[DFT (r2SCAN)] Bi3Ta12MoO36 (P1): shear modulus = 74 GPa, Young's modulus = 176 GPa
[r²SCAN+U] Cu2CoB2O6 (P21/c): shear modulus = 46 GPa, Young's modulus = 121 GPa
[DFT (r2SCAN)] Mn5Rh2 (C2/m): shear modulus = 79 GPa, Young's modulus = 196 GPa
[DFT (r2SCAN)] Pd3Se4 (R-3m): shear modulus = 7 GPa, Young's modulus = 19 GPa
[r²SCAN+rVV10] alpha-CuV2O6: shear modulus = 52 GPa, Young's modulus = 131 GPa
[DFT (r2SCAN)] M'-HoTaO4: shear modulus = 79 GPa, Young's modulus = 204 GPa
[DFT (r2SCAN)] V3W2Mo (P-3m1): shear modulus = 59 GPa, Young's modulus = 165 GPa
[DFT (r2SCAN)] Sc2Mg3Tl3 (Pmmm): shear modulus = 31 GPa, Young's modulus = 79 GPa
[r²SCAN+U] LiNi2O4 (Imma): shear modulus = 68 GPa, Young's modulus = 177 GPa
[DFT (r2SCAN)] ZrMoN2 (P63/mmc): shear modulus = 124 GPa, Young's modulus = 326 GPa
[DFT (r2SCAN)] BiCu6Se6 (Pnma): shear modulus = 24 GPa, Young's modulus = 65 GPa
[DFT (r2SCAN)] YNiRuGe2 (I-4m2): shear modulus = 72 GPa, Young's modulus = 184 GPa